According to r2SCANh, SmY3Ti4O14 (samarium yttrium titanium oxide) in R-3m (remark: 4f levels left out) has a calculated E_gap of 4.2 eV. At the DFT-r2SCAN level, the (130) surface of W2AlB2 (tungsten aluminum boride) in Cmmm shows a workfunction of 4.9 eV. According to DFT-r2SCAN, the (111) surface of La3Cu3Sn2Se2 (lanthanum copper tin selenide) in I2_13 (remark: may be polar) has a surface energy per unit area of 0.9 J/m^2. At the DFT-r2SCAN level, PbGe12Si11O48(101) in P1 (remark: may be polar) shows a surface energy per unit area of 1.3 J/m^2. At the DFT-r2SCAN level, the (11-20) surface of 6H-BaGeO3 in P63/mmc shows a surface energy per unit area of 1.0 J/m^2. According to DFT-r2SCAN, K2Sc12Ge3PS11 in C2 has a compression modulus of 61 GPa. According to DFT-HSE06, Pb26BeS27 (lead beryllium sulfide) in Imm2 has a calculated E_gap of 0.9 eV. According to DFT-HSE06, CoScCrO4 (cobalt scandium chromium oxide) in P4_122 has a calculated E_gap of 3.9 eV.